Simulation summary

Formula	Symmetry	System	Theory	Theoretical E_g [eV]	lab value
Nb₂AgNaO₆	No. 146	at a pressure of 2 GPa	HSE06@PBE	3.89	-
Ga₃PAs₂	No. 44	+2.25% [010]/[100] shear strain	HSE06@PBE	1.66	-
WMo3S8	P63/mmc	-	DFT-LDA	0.70	-
Rb2NaFeF6	Fm-3m	-	HSE06 hybrid DFT	5.13	-
cubic diamond (C)	-	+3.6% [110]/[001] shear strain	PBEsol0	5.85	unstrained C (diamond, Fd-3m): band gap 5.5 eV (bulk)
SnZrSrPbO₆	No. 216	-	HSE06@PBE	4.77	-
ordered CdSiS₁.₅Te₁.₅	No. 12	-	rev-vdW-DF2	0.00	-
NaCl-type CsI	-	-	GW (G0W0 from PBE)	5.98	CsI (Pm-3m): band gap 6.2 eV